Simulation summary

## Cd<sub>2</sub>Zn<sub>2</sub>S<sub>3</sub>Se in P4/mmm
PBEsol results
electronic density of states near the Fermi level (within about 0.2 eV): 0.225 states/eV per atom